First-principles data

We ran r2SCAN on MnPdPt (Pmmm) and found that its volume is 14.8 Å³ per atom.
When Y<sub>2</sub>NiSiO<sub>6</sub> (P2<sub>1</sub>/c) is calculated with r2SCAN+U, the volume is 13.1 Å³ per atom.
When MgNi<sub>2</sub>Bi (R3m) is calculated with r2SCAN+rVV10, the volume is 17.9 Å³ per atom.
We ran r2SCAN+rVV10 on Nb<sub>2</sub>SeS<sub>2</sub> (P2<sub>1</sub>/c) and found that its volume is 18.9 Å³ per atom.
When CuFe<sub>5</sub>N<sub>4</sub> (P1) is calculated with r2SCAN, the volume is 10.6 Å³ per atom.
We ran r2SCAN+rVV10 on RuTa<sub>2</sub>O<sub>7</sub> (Pnma) and found that its volume is 11.5 Å³ per atom.
We ran r2SCAN on Cs<sub>3</sub>NaRu<sub>2</sub>O<sub>8</sub> (P-3m1) and found that its volume is 20.1 Å³ per atom.
When CoNb<sub>8</sub>N<sub>9</sub> (P-6m2) is calculated with r2SCAN, the volume is 11.3 Å³ per atom.
We ran r2SCAN+rVV10 on Au<sub>2</sub>RuSe<sub>3</sub> (Pm) and found that its volume is 20.0 Å³ per atom.
We ran r2SCAN+rVV10 on LaYGa2O6 (C2/c) and found that its volume is 13.8 Å³ per atom.
When TiMo2Te4 (C2/m) is calculated with r2SCAN+rVV10, the volume is 23.6 Å³ per atom.
When FePdAl2 (Fm-3m) is calculated with LDA, the volume is 12.3 Å³ per atom.
We ran r2SCAN on YNb3C3 (P1) and found that its volume is 13.9 Å³ per atom.
When SrRu<sub>4</sub>O<sub>12</sub> (Im-3) is calculated with r2SCAN, the volume is 11.9 Å³ per atom.
We ran r2SCAN on NbFeGe (P4/nmm) and found that its volume is 14.9 Å³ per atom.
When Ta<sub>2</sub>VN<sub>5</sub> (P2<sub>1</sub>/c) is calculated with r2SCAN+rVV10, the volume is 12.1 Å³ per atom.
When HfZr<sub>8</sub>Os<sub>3</sub>B<sub>12</sub> (Pmm2) is calculated with r2SCAN, the volume is 12.1 Å³ per atom.
We ran r2SCAN+rVV10 on Hg4InSbSe4 (R3m) and found that its volume is 30.2 Å³ per atom.
When BaTeO2(SO4) (P21) is calculated with r2SCAN+rVV10, the volume is 14.9 Å³ per atom.
When Fe3InN (Pm-3m) is calculated with r2SCAN, the volume is 12.1 Å³ per atom.
We ran r2SCAN on GdZrO₄ (P2₁/c) and found that its volume is 12.3 Å³ per atom.
When Y<sub>2</sub>TiAl (Immm) is calculated with r2SCAN, the volume is 25.5 Å³ per atom.
When Hf2Si3Bi2 (Pm) is calculated with r2SCAN+rVV10, the volume is 21.4 Å³ per atom.
When Ti₇MnC₈ (Fm3̄m) is calculated with r2SCAN, the volume is 10.0 Å³ per atom.
When ScHf<sub>2</sub>Ni<sub>9</sub> (R-3m) is calculated with PBEsol, the volume is 12.4 Å³ per atom.
When MgPdTe (P-43m) is calculated with r2SCAN+rVV10, the volume is 20.6 Å³ per atom.
We ran r2SCAN on Mo<sub>2</sub>Ni<sub>3</sub>Si (P6<sub>3</sub>/mmc) and found that its volume is 12.0 Å³ per atom.
When Mg<sub>8</sub>CuAs<sub>6</sub> (P31m) is calculated with r2SCAN, the volume is 20.5 Å³ per atom.
When Sr₂LaGaS₅ (Pna2₁) is calculated with r2SCAN, the volume is 24.6 Å³ per atom.
When BaMoS<sub>3</sub> (Pnma) is calculated with r2SCAN, the volume is 23.4 Å³ per atom.
When Th2ZrNbSb2 (Immm) is calculated with PBEsol, the volume is 25.3 Å³ per atom.
We ran r2SCAN+rVV10 on In<sub>3</sub>AsS<sub>6</sub> (Cm) and found that its volume is 22.9 Å³ per atom.